compound & symmetry & theory & result \\
\hline
double perovskite Ca2CoWO6 & - & r²SCAN+U & avg. spin mag. moment per Co (own + induced) 3 Bohr magnetons \\
Sc2Pd3Cu2 & C2/m & r2SCAN & ρ × λ (worst axis) 18.5 ×10⁻¹⁶ Ω m² \\
FeAuCl5 & P-1 & r²SCAN+U+rVV10 & zz component of the Fe electric-field-gradient tensor in its principal axis system 7.65 ×10²¹ V/m²; Fe-site field-gradient asymmetry parameter 0.64 \\
KBaUCl6 & P-31c & r²SCAN+U & formation energy per atom -2.4 eV/atom \\